DFT results

formula  system  theory  remark  final-state energy, EFS, with the bare neutral dangling bond and H2O in the gas phase as the energy zero [eV]
a Si dangling bond (backed by two Si and one O) near the interface of HfSiO4 on Si(001)  0.6 Å into the Si from interface 2, the lower (001) face of Si against HfSiO4, total charge 0, reaction: Si• + H2O → Si-OH + H  r²SCAN+rVV10  one path at one site in one model; the bonds that change differ from those named; the released atom ends up bonded, not free; the products have a lower arrangement; not checked against measurements  -0.73
•Ga≡N3 defect near the interface of Si3N4 on polar-face Al0.25Ga0.75N  0.6 Å into the Al0.25Ga0.75N from interface 1, the metal face, (0001), of Al0.25Ga0.75N against Si3N4, total charge 0, reaction: Ga• + H2O → Ga-OH + H  LC-ωPBE  one path at one site in one model; the bonds that change differ from those named; the products have a lower arrangement; not checked against measurements  -0.07
dangling bond of Si3≡Si• type near the Si(001)/HfO2 interface  0.7 Å into the Si from interface 2, the lower (001) face of Si against HfO2, total charge 0, reaction: Si• + H2O → Si-OH + H  HSE  one path at one site in one model; the released atom ends up bonded, not free; an end point may not be fully relaxed; the path dips below its end; not checked against measurements  -0.90